* In dangling bond (backed by two P and one O) with added OH near the interface of HfO2 on In-terminated InP(001), 1.0 Å inside InP from interface 2, where its bottom cation-terminated (001) surface meets HfO₂: HISS (remark: one site in one model; the carrier is trapped on other atoms nearby; the site was built around H, so may be tight; a lower structure may be missing; the passivant also bonds to other atoms; its depth differs with its charge; not checked against measurements) binding energy (positive if bound) relative to a free OH radical (charge 0 before and after) 3.77 eV
* Si dangling bond (backed by one Ge, one O and one Si) with added OH near the interface of HfO2/SiO2 on Si0.5Ge0.5(001) strained to Si, 0.4 Å deep in Si₀.₅Ge₀.₅ from interface 4, the bottom (001) face of Si₀.₅Ge₀.₅ in contact with SiO₂: hybrid DFT (HSE06) (remark: one site in one model; the site was built around H, so may be tight; a lower structure may be missing; not checked against measurements) binding energy (positive if bound) relative to a free OH radical (charge 0 before and after) 5.17 eV, binding energy (positive if bound) relative to a free OH radical (Fermi level at the VBM of Si0.5Ge0.5) 5.17 eV, binding energy (positive if bound) relative to a free OH radical (Fermi level at mid-gap of Si0.5Ge0.5) 5.17 eV, binding energy (positive if bound) relative to a free OH radical (Fermi level at the CBM of Si0.5Ge0.5) 4.94 eV
* a Si dangling bond (backed by two O and one Si) with added OH near the interface of SiO2 on Si(111), 1.4 Å into the amorphous SiO2 from interface 1: HISS (remark: one site in one model; the site was built around H, so may be tight; a lower structure may be missing; not checked against measurements) binding energy (positive if bound) relative to a free OH radical (charge 0 before and after) 5.79 eV, binding energy (positive if bound) relative to a free OH radical (Fermi level at the VBM of Si) 4.99 eV, binding energy (positive if bound) relative to a free OH radical (Fermi level at mid-gap of Si) 5.70 eV, binding energy (positive if bound) relative to a free OH radical (Fermi level at the CBM of Si) 5.79 eV
* a Si dangling bond (backed by three C) with added OH near the interface of nitrided SiO2 on the polar faces of 4H-SiC, 0.7 Å into the 4H-SiC from interface 1, the Si face, (0001), of 4H-SiC against nitrided SiO2: DFT (r2SCAN) (remark: one site in one model; the site was built around H, so may be tight; a lower structure may be missing; its depth differs with its charge; not checked against measurements) binding energy (positive if bound) relative to a free OH radical (charge 0 before and after) 5.47 eV, binding energy (positive if bound) relative to a free OH radical (Fermi level at the VBM of 4H-SiC) 4.41 eV, binding energy (positive if bound) relative to a free OH radical (Fermi level at mid-gap of 4H-SiC) 5.47 eV, binding energy (positive if bound) relative to a free OH radical (Fermi level at the CBM of 4H-SiC) 5.31 eV
* an In dangling bond (backed by two P and one O) with added OH near the interface of Al2O3 on In-terminated InP(001), 0.4 Å into the InP from interface 1, the upper cation-terminated (001) face of InP against Al2O3: hybrid DFT (HSE06) (remark: one site in one model; includes a wider rearrangement of the stack; the site was built around H, so may be tight; a lower structure may be missing; the passivant also bonds to other atoms; not checked against measurements) binding energy (positive if bound) relative to a free OH radical (Fermi level at the VBM of InP) 2.65 eV, binding energy (positive if bound) relative to a free OH radical (Fermi level at mid-gap of InP) 3.31 eV